DFT results

GGA-PBEsol gives hcp Ru (P6$_{3}$/mmc, No. 194) (uniaxially strained by +1.5% along [11-20]) a lowest ω$_{opt}$(Γ) (< 0 if imaginary) of 197.9 cm-1.
TASK predicts that monoclinic Ti$_{4}$SiGe$_{3}$ (Cm, No. 8) (using the Sn$_{4}$SiGe$_{3}$ cell parameters) has a calculated electronic band gap of 0.00 eV.